Formula; Space group; Case; Functional; Remark; Formation energy from the elements [eV atom⁻¹]
TaWMo₄CuIr; Pmm2; -; PBEsol; -; 0.00
strontium iron oxide (SrFe₇O₁₂); Im3̄; -; AM05; doubtful: it includes the strain energy of another functional's geometry; -1.32
RhCo intermetallic; C2/m; -; PBEsol; -; 0.08
Ag₃NbSeTe₃; Ima2; Cm chemical order, 42% hetero-pairs; MACE-MPA-0 (machine-learned potential); -; -0.33
BaHSI; P6₃mc; -; PBEsol+D3(BJ); doubtful: it includes the strain energy of another functional's geometry; -1.48
NbRh3B; Pm-3m; -; PBEsol; -; -0.28
TiW2NiSi4; Pm; -; SevenNet-l3i5 (machine-learned potential); -; -0.32
W₂TaS₄Te₂; P3m1; -; HSE06+D3(BJ); doubtful: it includes the strain energy of another functional's geometry; -0.67